Calculated properties

* Y3Si2I (P-3m1): PET-OMat-S (machine-learned potential) bulk modulus B0 42 GPa
* ordered Si₀.₇₅Ge₀.₂₅C (P4̄3m), Sb at the Ge position (Sb_Ge), 1 out of 4: PBE (remark: doubtful) substitutional energy 3.1 eV